When an ordered monolayer of the aminosilane C10H17NSi (O-H* + R-SiMe2(NMe2) → O-SiMe2R* + HNMe2, R = phenyl) on (0001) face of α-quartz (SiO<sub>2</sub>) carrying 9.7 geminal silanol groups per square nanometre (molecular coverage 3.25 nm⁻², 2 per periodic cell) is calculated with BEEF-vdW on rev-vdW-DF2 geometries (remark: not checked against measurements; includes a rearrangement of the surface), the reaction energy per molecule (from the uncoated surface and the gas, negative if favourable) is 0.11 eV.
When an ordered monolayer of the sulfonic acid C8H18O3S (R-SO3H → RSO3* + ½ H2, R = octyl) on bare Ru(0001) surface (molecular coverage 4.54 nm⁻², 2 per periodic cell) is calculated with rev-vdW-DF2 (remark: not checked against measurements), the reaction energy per molecule (from the uncoated surface and the gas, negative if favourable) is -2.40 eV, the reaction energy per area (from the uncoated surface and the gas, negative if favourable) is -10.9 eV/nm² and the work function of the uncoated surface is 5.34 eV.
When an ordered monolayer of the carboxylic acid C9H18O2 (R-COOH → RCOO* + ½ H2, R = octyl) on bare Mo(110) surface (molecular coverage 3.58 nm⁻², 1 per periodic cell) is calculated with rev-vdW-DF2 (remark: not checked against measurements; a carboxylate has bent over, and binds through its carbon too), the reaction energy per molecule (from the uncoated surface and the gas, negative if favourable) is -2.99 eV and the reaction energy per area (from the uncoated surface and the gas, negative if favourable) is -10.7 eV/nm².
We ran r²SCAN+rVV10 on rev-vdW-DF2 geometries on an ordered monolayer of the phosphonic acid C10H6F17O3P (R-PO(OH)2 → RPO3H* + ½ H2, R = 1H,1H,2H,2H-perfluorodecyl) on bare Cu(111) surface (molecular coverage 3.64 nm⁻², 2 per periodic cell) (remark: not checked against measurements) and found that its reaction energy per molecule (from the uncoated surface and the gas, negative if favourable) is -2.44 eV and its work function of the uncoated surface is 4.93 eV.
When an ordered monolayer of the amine C4H11N (R-NH2 → RNH2*, R = butyl) on clean anatase TiO<sub>2</sub>(101) surface (molecular coverage 2.58 nm⁻², 1 per periodic cell) is calculated with BEEF-vdW on rev-vdW-DF2 geometries (remark: not checked against measurements), the reaction energy per molecule (from the uncoated surface and the gas, negative if favourable) is -1.16 eV.
We ran BEEF-vdW on rev-vdW-DF2 geometries on an ordered monolayer of the carboxylic acid C19H38O2 (R-COOH → RCOO* + H*, R = octadecyl, H* on a surface anion) on unmodified HfO<sub>2</sub>(001) in the monoclinic phase (molecular coverage 3.79 nm⁻², 1 per periodic cell) (remark: not checked against measurements; includes a rearrangement of the surface) and found that its reaction energy per molecule (from the uncoated surface and the gas, negative if favourable) is -2.84 eV.
When an ordered monolayer of the alkyne C6H10 (R-C≡CH → RCC* + ½ H2, R = butyl) on bare W(110) surface (molecular coverage 3.54 nm⁻², 1 per periodic cell) is calculated with BEEF-vdW on rev-vdW-DF2 geometries (remark: not checked against measurements), the reaction energy per molecule (from the uncoated surface and the gas, negative if favourable) is -3.64 eV and the work function of the uncoated surface is 5.05 eV.
When an ordered monolayer of the thiol C2H6S (R-SH → RS* + H*, R = ethyl, H* on a surface anion) on bare α-Al2O3(0001) (2.56 molecules per nm², 1 per cell) is calculated with rev-vdW-DF2 (remark: not checked against measurements), the reaction energy per molecule (from the uncoated surface and the gas, negative if favourable) is -1.57 eV and the reaction energy per area (from the uncoated surface and the gas, negative if favourable) is -4.0 eV/nm².
We ran r²SCAN+rVV10 on rev-vdW-DF2 geometries on an ordered monolayer of the amine C4H11N (R-NH2 → RNH2*, R = butyl) on bare monoclinic ZrO2(-111) (4.51 molecules per nm², 2 per cell) (remark: not checked against measurements) and found that its reaction energy per molecule (from the uncoated surface and the gas, negative if favourable) is -1.40 eV.
We ran r²SCAN+rVV10 on rev-vdW-DF2 geometries on an ordered monolayer of the phosphonic acid C8H19O3P (R-PO(OH)2 → RPO3* + H2, R = octyl) on bare Au(111) surface (molecular coverage 4.58 nm⁻², 1 per periodic cell) (remark: not checked against measurements; without the herringbone reconstruction) and found that its reaction energy per molecule (from the uncoated surface and the gas, negative if favourable) is 0.61 eV and its work function of the uncoated surface is 5.25 eV.
When an ordered monolayer of the amine C8H19N (R-NH2 → RNH2*, R = octyl) on unmodified WO<sub>3</sub>(001) in the monoclinic phase (molecular coverage 3.69 nm⁻², 2 per periodic cell) is calculated with rev-vdW-DF2 (remark: not checked against measurements), the reaction energy per molecule (from the uncoated surface and the gas, negative if favourable) is -2.11 eV and the reaction energy per area (from the uncoated surface and the gas, negative if favourable) is -7.8 eV/nm².
When an ordered monolayer of the carboxylic acid C9H18O2 (R-COOH → RCOO* + ½ H2, R = octyl) on bare Co(0001) surface (molecular coverage 5.44 nm⁻², 2 per periodic cell) is calculated with BEEF-vdW on rev-vdW-DF2 geometries (remark: not checked against measurements), the reaction energy per molecule (from the uncoated surface and the gas, negative if favourable) is -1.07 eV and the work function of the uncoated surface is 5.14 eV.
We ran rev-vdW-DF2 on an ordered monolayer of the alkyne C14H26 (R-C≡CH → RCC* + ½ H2, R = dodecyl) on clean TiN(100) surface (molecular coverage 4.48 nm⁻², 2 per periodic cell) (remark: not checked against measurements) and found that its reaction energy per molecule (from the uncoated surface and the gas, negative if favourable) is -1.26 eV, its reaction energy per area (from the uncoated surface and the gas, negative if favourable) is -5.7 eV/nm² and its work function of the uncoated surface is 3.19 eV.